DFT (PBEsol) run on Cu₂InLaO₄ (space group P-3m1), (11-20) slab, 3.6 Å thick film finished: γ_surf = 0.51 J m⁻²
DFT (PBEsol) run on CsCuF3 (space group I4/mcm) finished: average DOS within approximately ±0.4 eV of the Fermi level = 0.217 states/eV per atom